Computed values

- Pt3RhW2 (Pmn21, No. 31): r2SCAN meta-GGA E_form -0.27 eV/atom
- ZnTeSeO5 (Cc, No. 9): r2SCAN+rVV10 E_form -1.15 eV/atom
- wurtzite gallium monoarsenide: r2SCAN meta-GGA E_form -0.44 eV/atom; vs experimental value: GaAs (F-43m): formation enthalpy -17 kcal/mol (298 K)
- Zn3Ta2Se3 (Pmc21): r2SCAN meta-GGA E_form -0.50 eV/atom
- IrRh3RuV (Amm2, No. 38): r2SCAN meta-GGA E_form -0.27 eV/atom
- Mo2CS2 (R-3m, No. 166): r2SCAN+rVV10 E_form -0.58 eV/atom
- BaSrZnMoO6 (F-43m): GGA-PBEsol E_form -2.42 eV/atom
- monocalcium dialuminate (C2/c, No. 15): r2SCAN meta-GGA E_form -3.32 eV/atom; vs experimental value: formation enthalpy -3999.1 kJ/mol (298 K)
- Bi3YO6 (Ia-3, No. 206): HSE06 hybrid DFT E_form -1.67 eV/atom
- InLiP2 (P-421m, No. 113): r2SCAN+rVV10 E_form -0.42 eV/atom
- GaZr3O (Cmcm, No. 63): r2SCAN meta-GGA E_form -1.50 eV/atom
- Tl2ReTcS4 (P1): r2SCAN+rVV10 E_form -0.59 eV/atom
- CuGe2O5 (Pnma, No. 62): HSE06 hybrid DFT E_form -1.43 eV/atom
- Pd3Ni2O8 (R-3m, No. 166): r2SCAN+U E_form -0.76 eV/atom
- ErInO3 (Ibca): r2SCAN meta-GGA E_form -2.88 eV/atom
- D022 Pt3Ta: r2SCAN meta-GGA E_form -0.76 eV/atom
- RaIn4Se7 (P31): r2SCAN meta-GGA E_form -0.98 eV/atom
- Ac3Sb2S2 (I213): r2SCAN meta-GGA E_form -1.81 eV/atom
- gallium orthoniobate (C2/m, No. 12): r2SCAN meta-GGA E_form -2.57 eV/atom
- Zn2W3O8 (R3m): r2SCAN+U E_form -1.76 eV/atom
- Ga5SmNd2O12 (I41/acd, No. 142): r2SCAN meta-GGA E_form -2.75 eV/atom
- FeNbO4 (P-421m): r2SCANh E_form -2.45 eV/atom
- gallium(I) tetrachloroaluminate (Pnna, No. 52): r2SCAN meta-GGA E_form -1.48 eV/atom
- MgKHF2 (P2/m, No. 10): r2SCAN+rVV10 E_form -2.53 eV/atom
- α-elemental boron: HSE06 hybrid DFT E_form 0.00 eV/atom; vs experimental value: B (amorphous): formation enthalpy 0.9 kcal/mol (298 K, relative to crystalline beta boron)
- CuNaSeF (P4/nmm, No. 129): r2SCAN+rVV10 E_form -1.38 eV/atom
- Al2CTe (Pna21, No. 33): r2SCANh E_form -0.32 eV/atom
- In2Se2S (P61): r2SCAN+rVV10 E_form -0.69 eV/atom
- BeCu2SiS4 (I-42m, No. 121): r2SCAN meta-GGA E_form -0.70 eV/atom
- AuZnAgSiTe4 (I-4, No. 82): HSE06+D3 E_form -0.16 eV/atom
- AlZnON (I41md, No. 109): r2SCANh E_form -1.51 eV/atom
- Ge2SbAsSe2 (P3m1, No. 156): r2SCAN meta-GGA E_form -0.12 eV/atom